First-principles data

rev-vdW-DF2//r²SCAN+rVV10 predicts that the reaction N-H* + Ru(C6H6)(chd) → N-Ru(C6H6)(chd·H)* (Ru(C6H6)(chd) = (benzene)(1,3-cyclohexadiene)ruthenium) at a full inhibitor layer of acetic acid (bound by AcOH + NH2* → C2H3O2* + NH3; 4.3 per nm²) on amorphous Si3N4 with 4.3 NH2 and 4.3 NH per nm² (1.16 nm² cell) (remark: not checked against measurements; a spectator ligand has slipped on or left its metal; its edge-sharing tetrahedra may be unusually reactive; one patch of a glass that a learned potential made; the slab has a lower form) has a TS energy relative to separated reactants of 1.44 eV, a surface reaction barrier starting from the adsorbed state of 2.16 eV, an increase in TS energy caused by the inhibitor, relative to the uninhibited surface, each at its best site of 0.50 eV and an E(adsorbed products) − E(separated reactants) of 1.11 eV.
PBE0-D3(BJ)//ωB97X-D3(BJ) gives the gas-phase dissociative ionization e⁻ + Ga(NHMe) → Ga + NHMe⁺ (rearranged) + 2 e⁻ (remark: not checked against measurements) a reaction threshold energy from thermochemistry at 0 K of 9.33 eV.
HSE06 at r²SCAN's lattice predicts that a defect pair of a phosphorus atom occupying a silicon lattice site and the carbon self-interstitial in 4H-SiC (4H polytype, charge +1, Cs symmetry, local vibrational mode: the 2nd highest of 4, mainly a stretch of C-P) (remark: the ground state's spin is unsure) has a harmonic wavenumber ν̃ of 1043 cm^-1.
LDA predicts that polar orthorhombic (Pca21) HfO2 with N on 9.38% of the anion sites and compensating vacancies on 4.69% of the O sites (stress-free, Hf32O55N6 cell, single domain, axis 1 the long one and 3 along the polarization as counted from fluorite) (remark: not checked against measurements) has a stiffness tensor element c11 of 401 GPa, a stiffness tensor element c22 of 418 GPa, a stiffness tensor element c33 of 444 GPa, a stiffness tensor element c23 of 154 GPa, a stiffness tensor element c13 of 133 GPa and a stiffness tensor element c12 of 163 GPa.
transition-state theory on rev-vdW-DF2//r²SCAN+rVV10 gives the reaction CoCp(CO)2 → Co(C5H5)(CO)* + CO* (CoCp(CO)2 = dicarbonyl(cyclopentadienyl)cobalt) on clean (110) facet of W (1.13 nm² supercell, gas pressure 10 Pa) (remark: this method missed its lab check on sticking probabilities; an upper limit; no saddle was found; the adsorbed molecule has a nearly broken bond) a log10 of the site-normalized net reaction rate in s⁻¹ at 150 °C, with competing channels neglected of 4.3, a log10 of the site-normalized net reaction rate in s⁻¹ at 250 °C, with competing channels neglected of 4.2, a log10 of the site-normalized net reaction rate in s⁻¹ at 350 °C, with competing channels neglected of 4.2 and a log10 of the site-normalized net reaction rate in s⁻¹ at 450 °C, with competing channels neglected of 4.2.
transition-state theory on optB88-vdW//r²SCAN+rVV10 gives the reaction O-[C3H9Si]* + Ru(EtCp)2 → O-Ru(EtCp)* + [C3H9Si]EtCp (Ru(EtCp)2 = bis(ethylcyclopentadienyl)ruthenium) at a full inhibitor layer of (dimethylamino)trimethylsilane (bound by SiMe3(NMe2) + H* → SiC3H9* + C2H7N; 2.7 per nm²) on OH-terminated amorphous Al2O3 (7.2 OH nm⁻²) (1.11 nm² supercell, gas pressure 10 Pa) (remark: not checked against measurements; a higher saddle may lie on the way; from a constrained structure, not a true saddle; one patch of a glass that a learned potential made; the slab has a lower form; with estimated vibrations) a log10 of the site-normalized net reaction rate in s⁻¹ at 150 °C, with competing channels neglected of -40.5, a log10 of the site-normalized net reaction rate in s⁻¹ at 250 °C, with competing channels neglected of -33.2 and a log10 of the site-normalized net reaction rate in s⁻¹ at 350 °C, with competing channels neglected of -28.3.
LAK on r²SCAN geometries gives an O atom (bonded to 2 In, 1 Ga and 1 Zn at 1.83 to 2.46 Å) in In-Ga-Zn oxide (amorphous, 2:3:1 metal atomic ratio) (no defects, quench #1) (remark: such values missed their lab check; a learned potential made the glass; the sign means little, as η is near 1) a C_Q(¹⁷O) of 3.10 MHz.
HSE06 on r²SCAN+rVV10 geometries predicts that antipolar orthorhombic HfO2 (space group Pbca) in which yttrium and cerium substitute for 12.5% and 6.25% of the cations, respectively, and 3.12% of the oxygen sites are left empty to compensate (unstressed, disorder represented by a single Hf26Y4Ce2O62 quasirandom cell) (remark: not checked against measurements; the polar phase is strongly distorted) has an offset of the highest occupied level from that of the polar Pca2_1 phase, aligned at the anions of -0.06 eV and a conduction band edge relative to that of the polar Pca21 phase, with levels aligned at the anions of 0.00 eV.
PBEsol + a wind-force scattering model predicts that the Ge solute–vacancy exchange jump into a neighboring Nb site of Nb (Im-3m) (hop length 2.86 Å, hop vector (0.5, 0.5, 0.5) in units of the lattice vectors a, b, c) (remark: the same calculation in r2SCAN missed its lab check; its sign is often wrong in transition metals) has an electron-wind parameter K = ρZ_wind for I ∥ jump vector, counted negative when the wind drives the atom along the electron flow of 71 uOhm cm.
rev-vdW-DF2 gives the reaction Ru(dmbd)(CO)3* → Ru(CH3C(CH)C(CH2)CH3)(CO)3* + H* on Ru(0001) precovered with 7.5 O per nm² (1.59 nm² cell, dmbd: 2,3-dimethylbutadiene) (remark: this method missed its lab check on clean surfaces' barriers; it binds differently on the clean surface) a difference in gas-referenced transition-state energy between the covered and clean surfaces (covered − clean) of 2.05 eV.
ωB97M-V//ωB97X-D3(BJ) predicts that the gas-phase dissociation SnCl4(PMe3)⁻ → SnCl3(PMe3)⁻ + Cl (remark: not checked against measurements) has a dissociation energy D_0 of 2.02 eV.
ωB97M-V//r²SCAN+rVV10 with a CCSD(T) cluster correction gives the reaction H* + H* → H2(g) (recombinative desorption; both atoms leave one Ge atom) with both atoms from the first of two neighbouring top atoms that aren't dimerised (GeH-H and GeH-H) on H-passivated Ge(001)-(2×1) with −1.5% biaxial in-plane strain (A = 2.48 nm² per surface cell) (remark: r2SCAN+rVV10 missed its lab check on barriers) a ΔE‡ of 1.83 eV and a reverse reaction barrier relative to the adsorbed product state of 0.60 eV.
r2SCAN gives Cu (Fm-3m) (under [111] uniaxial compressive stress) a lowest normal-mode frequency of a small supercell at 8% compression strain (center-of-mass translations omitted, negative for an unstable mode) of 2.48 THz and a lowest normal-mode frequency of a small supercell at 12% compression strain (center-of-mass translations omitted, negative for an unstable mode) of 1.45 THz.
HSE06 on r²SCAN+rVV10 geometries predicts that rock salt Ga0.75Sc0.25N with Al on 16.7% of the cation sites (stress-free, one quasi-random Ga28Sc12Al8N48 cell) (remark: not checked against measurements) has a VBO vs. wurtzite phase, anion-site alignment of 0.62 eV and a CBO with respect to the wurtzite phase (anion-aligned, positive if higher than in wurtzite) of -0.27 eV.
ωB97X-D3(BJ) gives the saddle point for the gas-phase ZnCl2 + SiH4 → Zn(SiH3)Cl + HCl silylation reaction (singlet-state reaction) an imaginary frequency ν‡ (absolute value) of 1123 cm^-1, a length of the extra zinc-hydrogen bond connecting the two reaction partners of 1.76 Å, a MBO of the extra Zn–H bond between the two reactants of 0.21 and a net Hirshfeld charge on the first reactant moiety of -0.05 e.
CCSD(T)//ωB97X-D3(BJ) predicts that the gas-phase dissociative electron attachment e⁻ + BMe(NEt2) → B(NEt2) + CH3⁻ (remark: not checked against measurements) has a reaction threshold energy from thermochemistry at 0 K of 2.75 eV.
PBEsol on rescaled r²SCAN cells gives glassy TiB2 (nonmagnetic calculation) (remark: not checked against measurements; a learned potential made the glass) a mass density, ρ of 4.24 g cm⁻³.
r2SCAN gives an O atom (bonded to 2 In and 1 Ga; 3.97 Å from the defect) at interstitial H (charge -1; as H on metal; nearest metals In at 1.8 Å, In at 2.1 Å, In at 3.1 Å, In at 3.5 Å and In at 3.7 Å) in In-Ga-O in the amorphous phase (In:Ga at. ratio 3:1) (remark: not checked against measurements; a learned potential made the glass; usually not the lowest form at this charge; without the cell's charged background, about 0.2 eV higher per unit of positive charge; with the core hole its sign may differ) an initial-state contribution to the O 1s binding energy shift from the average over O atoms in the defect-free film of -0.17 eV and an initial-state ΔBE(O 1s) vs. the same atom without the defect of -0.01 eV.
PBE0-D3(BJ)//ωB97X-D3(BJ) predicts that the gas-phase ion-pair formation e⁻ + SnCl4(OMe2) → SnCl4⁻ + Me2O⁺ + e⁻ (remark: not checked against measurements) has a reaction threshold energy from thermochemistry at 0 K of 7.42 eV.
r2SCAN predicts that an O atom (bonded to 2 Ga and 1 Zn; 2.37 Å from the defect) at interstitial H (charge +1; as a hydroxyl; nearest metals In at 2.8 Å, In at 2.8 Å, Ga at 2.8 Å, In at 2.9 Å and Ga at 2.9 Å) in amorphous InGaZnO4 of low density (4.75 g/cm³) (remark: not checked against measurements; a learned potential made the glass; without the cell's charged background, about 0.2 eV higher per unit of positive charge; with the core hole its sign may differ) has an initial-state contribution to the O 1s binding energy shift from the average over O atoms in the defect-free film of 0.45 eV and an initial-state ΔBE(O 1s) vs. the same atom without the defect of 0.22 eV.
rev-vdW-DF2 gives the reaction CH2C(CH)N* → CH2CCH* + N* on Al-terminated θ-CuAl2(001) a transition-state C–N bond length for the bond being broken of 2.07 Å, a transition-state imaginary-mode wavenumber with immobile slab atoms, sign dropped of 441 cm^-1, a total net Bader charge of the adsorbed species in the TS geometry of -3.10 e and a ZPVE correction to the forward barrier height of -0.09 eV.
r²SCAN+rVV10 gives a C atom (bonded to 3 H and C) of intact adsorbed HexSH on Mo(110), with half a layer of O in threefold hollows (2×1) (coverage 0.89 per nm²) (remark: at best metastable, as a reacted form is lower) a shortest C–H bond of 1.09 Å, a largest bond length d(C–H) of 1.10 Å, a r(C-C) of 1.52 Å and a Δz above the uppermost heavy atom of the adsorbate-free surface of 2.5 Å.
r²SCAN+rVV10 + harmonic transition-state theory on rescaled r²SCAN geometries and vibrations predicts that I_i diffusion in Al3Sc (Pm-3m) (at rest I takes a site of Al and pushes that atom out, under 1 bar of I2, as if the solution stayed dilute and no compound formed) (remark: not checked against measurements; the small cell strains the interstitial, raising its energy; the small cell strains the saddle, raising its energy) has a log₁₀[Φ/(atoms m⁻¹ s⁻¹)] at 100 °C of -73.5, a log₁₀[Φ/(atoms m⁻¹ s⁻¹)] at 400 °C of -32.9 and a log₁₀[Φ/(atoms m⁻¹ s⁻¹)] at 800 °C of -14.1.
ωB97M-V//ωB97X-D3(BJ) predicts that the gas-phase dissociation ZrF2Cl2⁻ → ZrF2Cl + Cl⁻ (remark: not checked against measurements) has a dissociation energy D_0 of 2.61 eV.